SCAN+rVV10 run on LaAg2Si2 (space group I4/mmm), (100) surface, 4.3 Å film finished: near-Fermi-level density of states (DOS, window half-width ≈ 0.2 eV) = 0.396 states/eV per atom
DFT-r2SCAN run on MoCr3Rh4 (space group I4/mmm), (100) surface, 5.6 Å film (remark: not the ground state; doubtful) finished: near-Fermi-level density of states (DOS, window half-width ≈ 0.2 eV) = 1.202 states/eV per atom, near-EF spin polarization = 27.54 %, highest spin magnetic moment among all atomic sites = 3.482 Bohr magnetons
WC run on Sc2ZrPd (space group P4/mmm), (110) surface, 11.6 Å film finished: near-Fermi-level density of states (DOS, window half-width ≈ 0.2 eV) = 1.180 states/eV per atom
HSEsol run on La2Pd6B (space group R-3m), (0001) face, 15.4 Å film finished: near-Fermi-level density of states (DOS, window half-width ≈ 0.2 eV) = 0.222 states/eV per atom